Computed values

CuAl2O4 (Fd-3m), Ir substituting for Al, 25% Ir | PBEsol+SOC | density of states N(E) averaged over approximately EF ± 0.4 eV 0.495 states/eV per atom | net spin magnetic moment per cell 1.674 μ_B | max. atomic spin moment ms 0.424 μ_B | magnitude of the largest atomic orbital magnetic moment 0.284 μ_B
Ag₄Cu₂Al₇In (Pm), close pair | PBEsol | density of states N(E) averaged over approximately EF ± 0.4 eV 0.344 states/eV per atom | energy change ΔE on forming the pair from isolated defects -0.054 eV
HfSc₁₇Ge₆N₆ (Amm2) | r2SCAN+D3(BJ)-ATM | density of states N(E) averaged over approximately EF ± 0.4 eV 0.589 states/eV per atom
Sc₈C₂O (C2/m) | r2SCAN | density of states N(E) averaged over approximately EF ± 0.4 eV 0.984 states/eV per atom
Ca₃Cu₂Ni₂As₄ (P3̄m1), point defect La(Ca) (next to 6 As and 6 Cu), 1 in 9 | r2SCAN | density of states N(E) averaged over approximately EF ± 0.4 eV 0.362 states/eV per atom
ZrNb₂N₃ (R32), point defect Vac(Zr)⁰, 48-atom cell | HSE06 | density of states N(E) averaged over approximately EF ± 0.4 eV 0.254 states/eV per atom
MnNi5AlGa (Fmm2) | MGGAC | density of states N(E) averaged over approximately EF ± 0.4 eV 0.577 states/eV per atom | spin polarization near the Fermi level -34.15 % | max. atomic spin moment ms 3.795 μ_B
Nb₁₂Se₃S (Fm3̄) | r2SCAN | density of states N(E) averaged over approximately EF ± 0.4 eV 0.528 states/eV per atom | E_mix (ref. Nb₃S and Nb₃Se, both Pm3̄n) 3.112 meV atom⁻¹